With rev-vdW-DF2, we obtain for TaNbNi (Fmmm) a density of states within about 0.4 eV of the Fermi level of 1.005 states/eV per atom.
Calculations on a cobalt substitutional on copper in SrCu$_2$O$_3$ (Cmmm) (doped with 25% cobalt) with DFT (PBEsol) yield a density of states within about 0.4 eV of the Fermi level of 0.527 states/eV per atom, a spin polarisation near the Fermi level of -53.27 %, a net spin moment of the cell of 1.995 μB and a largest spin moment on one atom of 1.453 μB.
Calculations on a neutral vacant molybdenum site (site 4 of 4) in TaMo$_4$CN$_4$ (P3m1) (cell size N$_{atoms}$ = 40) with WC yield a density of states within about 0.4 eV of the Fermi level of 0.436 states/eV per atom.
Calculations on a neutral vacant yttrium site in LaYAuZn (P4mm) (cell size N$_{atoms}$ = 32) with r2SCAN meta-GGA yield a density of states within about 0.4 eV of the Fermi level of 0.752 states/eV per atom.
Calculations on a hafnium substitutional on titanium in Ti$_3$Ni (Pm-3n) (1-in-24 replacement) with r²SCAN+SOC yield a density of states within about 0.4 eV of the Fermi level of 1.216 states/eV per atom.
Calculations on a substitutional scandium impurity (site 1 of 2) in titanium (Ti) (C2/m) (1-in-36 replacement) with optB88-vdW yield a density of states within about 0.4 eV of the Fermi level of 1.478 states/eV per atom.
Calculations on ZrCu4Al (F-43m) with DFT (PBEsol) yield a density of states within about 0.4 eV of the Fermi level of 0.563 states/eV per atom.
Calculations on Al$_5$As$_4$Sb (C2/m) with AM05 yield a density of states within about 0.4 eV of the Fermi level of 0.333 states/eV per atom.
Calculations on an indium substitutional on zinc in NiZnAs (F-43m) (1-in-8 replacement) with HSE06 hybrid DFT yield a density of states within about 0.4 eV of the Fermi level of 0.322 states/eV per atom.
With HSE12s, we obtain for a neutral Au-on-V antisite (site 2 of 3) in V5Au (Cmmm) (24-atom cell) a density of states within about 0.4 eV of the Fermi level of 0.727 states/eV per atom.
With DFT (PBEsol), we obtain for Ca$_3$Cu (P4/mmm) a density of states within about 0.4 eV of the Fermi level of 0.927 states/eV per atom.
Calculations on Pd substituting for Co (site 1 of 5) in FeCo4 (P-6m2) (12.5% Pd) with DFT (PBEsol) yield a density of states within about 0.4 eV of the Fermi level of 1.194 states/eV per atom, a spin polarisation near the Fermi level of -34.45 %, a net spin moment of the cell of 16.35 μB and a largest spin moment on one atom of 2.586 μB.
Calculations on V$_{13}$Pd$_3$ (Amm2) with HISS yield a density of states within about 0.4 eV of the Fermi level of 0.688 states/eV per atom.
Calculations on a zirconium substitutional on hafnium (site 4 of 4) in Hf$_4$TiV$_2$N$_7$ (R3m) (doped with 25% zirconium) with DFT (PBEsol) (remark: not the ground state; doubtful) yield a density of states within about 0.4 eV of the Fermi level of 0.488 states/eV per atom.
Calculations on a lead substitutional on bismuth in La$_6$Bi$_2$AsTe$_3$ (P-1) (1-in-6 replacement) with rev-vdW-DF2 yield a density of states within about 0.4 eV of the Fermi level of 0.392 states/eV per atom.
With HSE06 hybrid DFT, we obtain for a neutral copper antisite on the germanium site in Au$_8$CuGe$_2$ (C2/m) (cell size N$_{atoms}$ = 33) a density of states within about 0.4 eV of the Fermi level of 0.237 states/eV per atom.
Calculations on Y$_2$FeIr$_4$P$_3$ (P-4m2) with r²SCAN+rVV10 yield a density of states within about 0.4 eV of the Fermi level of 0.282 states/eV per atom, a spin polarisation near the Fermi level of -0.16 % and a largest spin moment on one atom of 2.769 μB.
With r2SCAN meta-GGA, we obtain for SnSTe (C2) a density of states within about 0.4 eV of the Fermi level of 0.252 states/eV per atom.
With r2SCAN meta-GGA, we obtain for a silicon substitutional on gallium (site 1 of 2) in Sr$_2$AgGa$_3$ (Fmmm) (1-in-18 replacement) a density of states within about 0.4 eV of the Fermi level of 0.521 states/eV per atom.
Calculations on a germanium substitutional on tin in Sc$_5$Sn$_3$ (P6$_3$/mcm) (doped with 16.7% germanium) with BEEF-vdW yield a density of states within about 0.4 eV of the Fermi level of 0.772 states/eV per atom.
Calculations on Br substituting for Se in La5GaSe4 (I4/m) (1 in 12) with r2SCAN meta-GGA yield a density of states within about 0.4 eV of the Fermi level of 0.484 states/eV per atom.
Calculations on H substituting for O (site 2 of 2) in Ag3Cd2BiO6 (C2/m) (1 in 18) with DFT (PBEsol) (remark: doubtful: the average over energy may be far from the value at the Fermi level itself, and can even change the other way) yield a density of states within about 0.4 eV of the Fermi level of 0.151 states/eV per atom.
Calculations on a chlorine substitutional on selenium (site 5 of 5) in Hf$_3$TiSe$_5$Te$_3$ (P3m1) (doped with 5% chlorine) with v2-sregTM yield a density of states within about 0.4 eV of the Fermi level of 0.348 states/eV per atom.
Calculations on a selenium substitutional on sulfur (site 2 of 2) in MnCr$_2$GeS$_6$ (R3) (1-in-18 replacement) with DFT (PBEsol) yield a density of states within about 0.4 eV of the Fermi level of 0.475 states/eV per atom, a spin polarisation near the Fermi level of -54.80 %, a net spin moment of the cell of 21.22 μB and a largest spin moment on one atom of 2.473 μB.
Calculations on MnRh$_3$Zn$_4$ (P4/mmm) with r²SCAN+rVV10 yield a density of states within about 0.4 eV of the Fermi level of 0.450 states/eV per atom, a spin polarisation near the Fermi level of -13.32 % and a largest spin moment on one atom of 3.927 μB.
Calculations on a neutral vacant phosphorus site in SrRuP (P4/nmm) (cell size N$_{atoms}$ = 24) with DFT (PBEsol) yield a density of states within about 0.4 eV of the Fermi level of 0.679 states/eV per atom.
With HSE06 hybrid DFT, we obtain for Hf$_3$Cr$_3$As$_2$P (P-6) a density of states within about 0.4 eV of the Fermi level of 0.458 states/eV per atom and an energy of mixing from HfCrP and HfCrAs in the P-62m structure of 18.12 meV/atom.
With MS0, we obtain for BaSr$_5$In$_2$Ga$_2$Sn$_4$ (C2) a density of states within about 0.4 eV of the Fermi level of 0.317 states/eV per atom.
With BEEF-vdW, we obtain for a neutral vacant cobalt site in YCoSb$_2$ (P4/nmm) (cell size N$_{atoms}$ = 32) a density of states within about 0.4 eV of the Fermi level of 0.575 states/eV per atom, a spin polarisation near the Fermi level of -3.44 %, a net spin moment of the cell of 5.254 μB and a largest spin moment on one atom of 0.905 μB.
With BEEF-vdW, we obtain for Li$_3$Ag$_2$O$_4$ (C2/m) a density of states within about 0.4 eV of the Fermi level of 0.451 states/eV per atom.
Calculations on a neutral interstitial nitrogen atom in La$_3$RhAl$_3$Ge$_2$ (P31m) (cell size N$_{atoms}$ = 27) with AM05 yield a density of states within about 0.4 eV of the Fermi level of 0.473 states/eV per atom.
With HSE06 hybrid DFT, we obtain for Ca$_4$Cu (P-1) a density of states within about 0.4 eV of the Fermi level of 0.747 states/eV per atom.